Simulation summary

formula	case	method	remark	result
reaction Ru(C6H6)(chd)* → Ru(C6H6)* + chd* on Al-terminated RuAl(100) precovered with 6.2 CH3 per nm²	1.61 nm² cell, chd: 1,3-cyclohexadiene	rev-vdW-DF2	this method missed its lab check on clean surfaces' barriers; the path may rise further; only an estimate, as no saddle converged; further bonds break past the saddle	activation barrier from the adsorbed reactant 4.58 eV; energy of the transition state relative to the gas-phase reactant 3.80 eV
the reaction cyclo[CH(SiI2)CHCHCHCH]* → cyclo[CH(SiI)CHCHCHCH]* + I* on Si-terminated HfSi(210) (axes b < c < a)	-	optB88-vdW//rev-vdW-DF2	the same calculation in rev-vdW-DF2 missed its lab check	activation barrier from the adsorbed reactant 0.02 eV
CH2CCHC(CH2)O(ads) → CH2C(O)CHCCH(ads) + H(ads) on Al-terminated NiAl(100)	-	RPBE//rev-vdW-DF2	-	activation barrier from the adsorbed reactant 0.72 eV
Mo(acac)3* -> Mo(CH3C(O)CC(CH3)O)(acac)2* + H* on Mo(110), B precoverage 24.0 per nm²	1.75 nm² cell, acac: acetylacetonate	rev-vdW-DF2	this method missed its lab check on clean surfaces' barriers; the search may have missed a lower arrangement of the layer	activation barrier from the adsorbed reactant 0.88 eV; energy of the transition state relative to the gas-phase reactant -1.36 eV
reaction Sc(CH3NC(CH3)NCH2)Cp2* → ScCp2* + CH3NC(CH3)NCH2* on Sc/Si-terminated ScSi(010) (axes c < a < b)	-	optB88-vdW//rev-vdW-DF2	the same calculation in rev-vdW-DF2 missed its lab check; an adsorbate's ring lies on the surface, and has nearly left its metal; only an estimate, as no saddle converged	activation barrier from the adsorbed reactant 1.00 eV
the reaction HCOOH* → HCO* + OH* on Ru(0001) precovered with 2.0 CH2CHCHCH2 per nm²	1.02 nm² cell	rev-vdW-DF2	this method missed its lab check on clean surfaces' barriers	activation barrier from the adsorbed reactant 0.33 eV; energy of the transition state less that on the clean surface, both relative to the gas 0.07 eV
reaction Ti(N(CH3)2)2Cl2* → Ti(N(CH3)2)2Cl* + Cl* on Si-terminated C54-TiSi2(111) precovered with 5.1 I per nm²	1.36 nm² cell	RPBE//rev-vdW-DF2	the barrier may be too high, as the path starts above the reactants' lowest state; the layer rearranges into a higher form than its reference, and a lower one may exist; the reactant is unbound in this method, so this means little	activation barrier from the adsorbed reactant 0.74 eV
reaction TaCp(CO)4* → Ta(cyclo[CCHCHCHCH])(CO)4* + H* on N-terminated ε-TaN(10-11)	-	r2SCAN+rVV10//rev-vdW-DF2	the same calculation in rev-vdW-DF2 missed its lab check; a lower path, on which other bonds change too, may exist	activation barrier from the adsorbed reactant 0.75 eV; energy of the transition state relative to the gas-phase reactant -3.64 eV
reaction Rh(acac)(cod)* → Rh(acac)* + cod* on Rh(111) precovered with 5.7 CO per nm²	1.57 nm² cell, acac: acetylacetonate, cod: 1,5-cyclooctadiene	optB88-vdW//rev-vdW-DF2	the same calculation in rev-vdW-DF2 missed its lab check on clean surfaces' barriers; only an estimate, as no saddle converged	activation barrier from the adsorbed reactant 2.48 eV; energy of the transition state relative to the gas-phase reactant -0.66 eV
Nb(CH3)* → Nb* + CH3* (NbSi2(10-12), Si-terminated, precovered with 9.8 Si nm⁻²)	1.53 nm² cell	rev-vdW-DF2	this method missed its lab check on clean surfaces' barriers; the surface itself rearranges	activation barrier from the adsorbed reactant 0.51 eV; reverse activation barrier from the separately adsorbed products 1.38 eV
the reaction SiCl4* → SiCl3* + Cl* on Si-terminated tetragonal WSi2(112) precovered with 7.2 N per nm²	1.24 nm² cell	optB88-vdW//rev-vdW-DF2	the same calculation in rev-vdW-DF2 missed its lab check on clean surfaces' barriers; the surface itself rearranges; the barrier may be too high, as the path starts above the reactants' lowest state; the saddle has no imaginary mode on a rigid slab; the layer rearranges into a higher form than its reference, and a lower one may exist	activation barrier from the adsorbed reactant 1.27 eV; reverse activation barrier from the separately adsorbed products 2.54 eV
surface step Ir(CH3C(O)CHC(CH2)O)(acac)2* → Ir(acac)2* + CH3C(O)CHC(CH2)O* on the Ir(100) surface	acac: acetylacetonate	r2SCAN+rVV10//rev-vdW-DF2	the same calculation in rev-vdW-DF2 missed its lab check; the barrier may be too low, as DFT didn't follow the whole path	activation barrier from the adsorbed reactant 0.89 eV
reaction MoCl4* → MoCl3* + Cl* on Si-terminated tetragonal MoSi2(112) precovered with 6.5 CH3 per nm²	1.24 nm² cell	r2SCAN+rVV10//rev-vdW-DF2	the same calculation in rev-vdW-DF2 missed its lab check on clean surfaces' barriers; the surface itself rearranges; the layer rearranges into a higher form than its reference, and a lower one may exist; the layer has a lower arrangement that the search missed; may include a further rebuilding of the surface	activation barrier from the adsorbed reactant 0.50 eV
the reaction Hf(NH3)F4* → Hf(NH2)F4* + H* on Hf/N-terminated HfN(100)	-	rev-vdW-DF2	this method missed its lab check	activation barrier from the adsorbed reactant 1.08 eV
H loss from cyclic C(CH2CH3)CH2CH2CH2CH2* to cyclic C(CH2CH3)CH2CH2CH2CH* and adsorbed H on Al-terminated Ni2Al3(10-11)	-	optB88-vdW//rev-vdW-DF2	the same calculation in rev-vdW-DF2 missed its lab check	activation barrier from the adsorbed reactant 1.06 eV
reaction SiH3N(CH3)2* → N(CH3)2* + SiH3* on the Ni/Si termination of NiSi(111) precovered by iPr-amd at 1.3 per nm²	1.54 nm² cell, iPr-amd: N,N'-diisopropylacetamidinate	r2SCAN+rVV10//rev-vdW-DF2	the same calculation in rev-vdW-DF2 missed its lab check on clean surfaces' barriers; an adsorbed state may be short-lived; only an estimate, as no saddle converged	activation barrier from the adsorbed reactant 0.11 eV
the reaction MoF6* → MoF5* + F* on Si-terminated Mo5Si3(110)	-	r2SCAN+rVV10//rev-vdW-DF2	the same calculation in rev-vdW-DF2 missed its lab check; the saddle is mainly another motion than the bond's breaking; further bonds break past the saddle	activation barrier from the adsorbed reactant 0.57 eV; energy of the transition state relative to the gas-phase reactant -1.68 eV
formation of Al(CH3)2* and Cl* from Al(CH3)2Cl* on the Al/Ir-terminated IrAl(110) slab at an initial coverage of 15.6 Ir* per nm²	1.02 nm² cell	RPBE//rev-vdW-DF2	a bond is so stretched that an adsorbate may be little more than its pieces; an adsorbed state may be short-lived; it may split as it lands; the barrier may be far too high, as the path may not begin at the reactant's lowest pose	activation barrier from the adsorbed reactant 0.27 eV
nitrogen transfer to the surface (CH3C(CH2)(CH3)N* → CH3C(CH2)CH3* + N*) on Si-terminated Mo3Si(110) with an initial Si adatom density of 14.8 nm⁻²	1.35 nm² cell	r2SCAN+rVV10//rev-vdW-DF2	the same calculation in rev-vdW-DF2 missed its lab check on clean surfaces' barriers; the surface itself rearranges; an adsorbed state may be short-lived; the layer has a lower arrangement that the search missed; the layer rearranges into a lower form than its reference; the barrier may be too low, as DFT didn't follow the whole path	activation barrier from the adsorbed reactant 0.78 eV
Al(C2H5)2(Cp)* → Al(C2H5)(Cp)* + C2H5* on the Al/Sc-terminated Al3Sc(111) surface	-	r2SCAN+rVV10//rev-vdW-DF2	the same calculation in rev-vdW-DF2 missed its lab check; an adsorbate's ring lies on the surface, and has nearly left its metal	activation barrier from the adsorbed reactant 0.50 eV
loss of one H atom from adsorbed SiHF3 to the Pt(111) surface, leaving SiF3* and H*	-	optB88-vdW//rev-vdW-DF2	the same calculation in rev-vdW-DF2 missed its lab check; the path may rise further; it probably has a faster way to split; only an estimate, as no saddle converged	activation barrier from the adsorbed reactant 0.36 eV; energy of the transition state relative to the gas-phase reactant 0.06 eV
CHCHCHC(ads) → CHCHC(ads) + CH(ads) on Al/Cu-terminated θ CuAl2(101)	-	RPBE//rev-vdW-DF2	-	activation barrier from the adsorbed reactant 1.58 eV
Al(CH3CH(CH2)CH3)Br2(ads) → AlBr2(ads) + CH3CH(CH2)CH3(ads) on D0₂₃ ZrAl3(110) (Al-terminated)	-	optB88-vdW//rev-vdW-DF2	the same calculation in rev-vdW-DF2 missed its lab check	activation barrier from the adsorbed reactant 0.46 eV; energy of the transition state relative to the gas-phase reactant -1.75 eV
reaction Ni(CH2CHCH2)(Cp)* → Ni(cyclo[CCHCHCHCH])(CH2CHCH2)* + H* on Si-terminated NiSi2(111) precovered with 2.6 N(CH3)2 per nm²	1.15 nm² cell	optB88-vdW//rev-vdW-DF2	the same calculation in rev-vdW-DF2 missed its lab check on clean surfaces' barriers	activation barrier from the adsorbed reactant 1.23 eV; energy of the transition state relative to the gas-phase reactant -0.26 eV; energy of the transition state less that on the clean surface, both relative to the gas 0.56 eV
AlClI* → AlI* + Cl* step on a η2-CuAl(001) slab with Al/Cu termination, Miller indices referred to axes b < c < a	-	rev-vdW-DF2	this method missed its lab check	activation barrier from the adsorbed reactant 0.40 eV
SiHI2* → SiHI* + I* on Si/Ti-terminated Ti5Si3(0001)	-	r2SCAN+rVV10//rev-vdW-DF2	the same calculation in rev-vdW-DF2 missed its lab check; run without spin, with rev-vdW-DF2's change with spin added; the program warned about an electronic state; further bonds break past the saddle	activation barrier from the adsorbed reactant 0.82 eV